When the reaction Ir(cod)(Cp)* + O* → Ir(Cp)* + cyclo[CH(O)CH2CH2CHCHCH2CH2CH]* on Ir(211) (cod: 1,5-cyclooctadiene) is calculated with rev-vdW-DF2 (remark: this method missed its lab check; a much lower path may exist; only an estimate, as no saddle converged), the E_TS − E_IS, with the reactants adsorbed separately as the initial state is 5.31 eV.
We ran rev-vdW-DF2 on the reaction CH3NC(CH3)NC* + O* → CH2NC(CH3)NC* + OH* on the Ru(0001) surface (remark: this method missed its lab check) and found that its E_TS − E_IS, with the reactants adsorbed separately as the initial state is 1.34 eV.